DFT results

At the r²SCAN+rVV10 level, a free-standing HfO2 slab (parent phase: polar orthorhombic Pca21, orientation: (101), cation layers: 8) (polar axis c, in-plane lattice relaxed, with areas as cut, with 1 × (OH⁻ added on the positive face and H⁺ added on the negative face) per 36 Å² cell) (remark: not checked against measurements; rough, as the bare film leaves this phase) shows a reaction energy relative to the bare film per pair of charges added to the surfaces, with uptake of H2O (negative if favorable) of -0.286 eV.